Simulation summary

an added carbon atom in amorphous W₄N (in one cell, at the highest saddle of the easiest endless path, with nearby atoms W 2.01, W 2.07, W 2.24, W 2.24, W 2.54 Å away) was studied in r2SCAN meta-GGA (remark: a learned potential made the glass), where its imaginary frequency of C with host atoms frozen, lowest of three modes equals 263 cm-1, its C local vibrational mode (LVM) frequency (middle of three, fixed host) equals 589 cm-1 and its highest of the three C vibrational frequencies with host atoms fixed equals 685 cm-1.